{"compound": "single Rh adatom at an A-type step on Rh(111) with Ta in every other edge site", "method": "r²SCAN+rVV10", "remark": "this method missed its lab check on barriers; the slab's magnetism may be an artefact; the added element's arrangement is assumed", "hopping barrier on the upper terrace [eV]": 0.213, "barrier for descending the step by a hop, from its upper edge [eV]": 0.597, "Ehrlich-Schwoebel barrier by a hop (descent saddle less terrace saddle) [eV]": -0.221, "barrier for descending the step by exchange, from its upper edge [eV]": 0.434, "Ehrlich-Schwoebel barrier by exchange (descent saddle less terrace saddle) [eV]": -0.384}